Computed values

Compound & System & Functional & Remark & Result \\
\hline
wurtzite Al0.83Sc0.17N containing 8.33 at.% indium relative to total cations & single-domain, fully relaxed Al36Sc8In4N48 supercell, one special quasi-random structure & r2SCAN+rVV10 & this method missed its lab check & piezoelectric charge coefficient (d33) 9.9 pm/V; piezoelectric charge coefficient (d31) -3.9 pm/V; piezoelectric charge coefficient (d15) -3.1 pm/V; thin-film piezoelectric coefficient d33,f along c, substrate-clamped 6.49 pm/V \\
wurtzite GaN with Sc on 37.5% of the cation sites & stress-free, one quasi-random Ga30Sc18N48 cell, single domain & r2SCAN meta-GGA & the same calculation in r2SCAN+rVV10 missed its lab check & piezoelectric charge coefficient (d33) 13.9 pm/V; piezoelectric charge coefficient (d31) -5.4 pm/V; piezoelectric charge coefficient (d15) -3.0 pm/V; thin-film piezoelectric coefficient d33,f along c, substrate-clamped 7.83 pm/V \\
wurtzite ZnO with Sn on 4.17% of the cation sites and compensating vacancies on 4.17% of the cation sites & stress-free, one quasi-random Zn44Sn2O48 cell, single domain & DFT (PBEsol) & the same calculation in r2SCAN+rVV10 missed its lab check; the gap is narrow, which makes responses unsure & piezoelectric charge coefficient (d33) 23.5 pm/V; piezoelectric charge coefficient (d31) -8.9 pm/V; piezoelectric charge coefficient (d15) -12.3 pm/V; thin-film piezoelectric coefficient d33,f along c, substrate-clamped 13.19 pm/V \\
La–Ge co-doped polar o-phase Hf0.5Zr0.5O2 (Pca2_1) with La on 12.5% and Ge on 6.25% of cation sites, compensated by vacancies on 3.12% of O sites & zero external stress, one Hf13Zr13La4Ge2O62 SQS supercell, one domain, index 1 for the long axis and 3 for the polar axis, pointing along P relative to fluorite & HSE06 hybrid DFT & not checked against measurements; the polar phase is strongly distorted & piezoelectric charge coefficient (d33) -1.0 pm/V; piezoelectric charge coefficient (d31) -1.7 pm/V; piezoelectric charge coefficient (d32) -0.6 pm/V; piezoelectric charge coefficient (d15) 5.6 pm/V; piezoelectric charge coefficient (d24) 20.1 pm/V; thin-film piezoelectric coefficient d33,f along c, substrate-clamped -1.73 pm/V \\
wurtzite GaN with Gd on 50% of the cation sites & stress-free, one quasi-random Ga24Gd24N48 cell, single domain & r2SCAN meta-GGA & the same calculation in r2SCAN+rVV10 missed its lab check; uncertain, as one strain is very soft & piezoelectric charge coefficient (d33) 35.9 pm/V; piezoelectric charge coefficient (d31) -17.9 pm/V; piezoelectric charge coefficient (d15) -2.1 pm/V \\
Hf0.75Zr0.25O2:La (Pca2₁, 12.5% cation-site substitution, 3.12% of O sites vacant for charge balance) & zero external stress, one Hf21Zr7La4O62 SQS supercell, one domain, index 1 for the long axis and 3 for the polar axis, pointing along P relative to fluorite & r2SCAN meta-GGA & not checked against measurements; uncertain, as one strain is very soft; functionals disagree widely & piezoelectric charge coefficient (d33) 30.5 pm/V \\
wurtzite GaN containing 16.7 at.% ytterbium relative to total cations & single-domain, fully relaxed Ga40Yb8N48 supercell, one special quasi-random structure & r2SCAN+rVV10 & this method missed its lab check & piezoelectric charge coefficient (d33) 7.0 pm/V; piezoelectric charge coefficient (d31) -3.1 pm/V; piezoelectric charge coefficient (d15) -4.0 pm/V; thin-film piezoelectric coefficient d33,f along c, substrate-clamped 4.51 pm/V \\
wurtzite ZnO with 4.17% uncompensated vacancies on the oxygen sublattice & unstrained single-domain Zn48O46 supercell & DFT-LDA & not checked against measurements; may be wrong, to judge by measurements & piezoelectric charge coefficient (d33) 11.0 pm/V; piezoelectric charge coefficient (d31) -5.2 pm/V; piezoelectric charge coefficient (d15) -11.7 pm/V; thin-film piezoelectric coefficient d33,f along c, substrate-clamped 5.70 pm/V \\
wurtzite Al0.83Sc0.17N containing 4.17 at.% indium relative to total cations & single-domain, fully relaxed Al38Sc8In2N48 supercell, one special quasi-random structure & r2SCAN+rVV10 & this method missed its lab check & piezoelectric charge coefficient (d33) 9.7 pm/V; piezoelectric charge coefficient (d31) -3.8 pm/V; piezoelectric charge coefficient (d15) -3.0 pm/V; thin-film piezoelectric coefficient d33,f along c, substrate-clamped 6.37 pm/V \\
wurtzite GaN containing 8.33 at.% lutetium relative to total cations & single-domain, fully relaxed Ga44Lu4N48 supercell, one special quasi-random structure & r2SCAN+rVV10 & this method missed its lab check & piezoelectric charge coefficient (d33) 4.3 pm/V; piezoelectric charge coefficient (d31) -2.1 pm/V; piezoelectric charge coefficient (d15) -3.4 pm/V; thin-film piezoelectric coefficient d33,f along c, substrate-clamped 3.03 pm/V \\
HfO2:Lu (Pca2₁, 6.25% cation-site substitution, 1.56% of O sites vacant for charge balance) & zero external stress, one Hf30Lu2O63 SQS supercell, one domain, index 1 for the long axis and 3 for the polar axis, pointing along P relative to fluorite & HSE06 hybrid DFT & not checked against measurements & piezoelectric charge coefficient (d33) -1.5 pm/V; piezoelectric charge coefficient (d31) -3.3 pm/V; piezoelectric charge coefficient (d32) -1.6 pm/V; piezoelectric charge coefficient (d15) -3.2 pm/V; piezoelectric charge coefficient (d24) 5.6 pm/V; thin-film piezoelectric coefficient d33,f along c, substrate-clamped -2.86 pm/V \\
Zn and Zr co-doped wurtzite Al0.75Sc0.25N (4.17% and 4.17% of cation sites, respectively) & single-domain, fully relaxed Al32Sc12Zr2Zn2N48 supercell, one special quasi-random structure & HSE06 hybrid DFT & the same calculation in r2SCAN+rVV10 missed its lab check & piezoelectric charge coefficient (d33) 18.1 pm/V; piezoelectric charge coefficient (d31) -6.6 pm/V; piezoelectric charge coefficient (d15) -2.8 pm/V; thin-film piezoelectric coefficient d33,f along c, substrate-clamped 10.44 pm/V \\